{"formula": "RbCsGeCl4", "sg": "I4mm", "xc": "HLE17", "CBM effective mass [m_0]": 0.35}
{"formula": "YLaRbKTe4", "sg": "P2/m", "xc": "r²SCAN", "remark": "doubtful", "CBM effective mass [m_0]": 0.54}